First-principles data

DFT-r2SCAN gives monoclinic Ni2CuCo3W2 (C2) a density of 12.78 g/cm³, a mean distance to the nearest neighbour of 2.349 Å, a lattice constant a of 6.230 Å, a lattice constant b of 6.702 Å, a lattice constant c of 4.553 Å and a β of the conventional cell of 97.46 °. DFT-r2SCAN predicts that orthorhombic Sn3Ga3Ag2 (C222) has a density of 7.595 g/cm³, a mean distance to the nearest neighbour of 3.041 Å and a mean distance from Ga to its 12 nearest neighbours of 3.107 Å.